Simulation summary

| crystal | symmetry | theory | energy of mixing ΔE$_{mix}$ (reference states: CaGe$_2$ and CaSi$_2$, both in space group P-3m1) [meV/atom] |
|---|---|---|---|
| CaSiGe | P3m1 | PET-OMat-S (machine-learned potential) | 17.44 |